Task: estimate the r2SCAN+rVV10 result for H2O on non-hydrogen-terminated diamond(100)(2×1) with symmetric dimer rows (adsorbed as the whole molecule, 0.99 per square nanometre) (remark: a lower magnetic state wasn't used; at best metastable, as a reacted form is lower in r2SCAN+rVV10).
Answer: d_min(O_ads···C_surf), nonbonded 2.98 angstrom and largest O-H bond length change upon adsorption 0.002 angstrom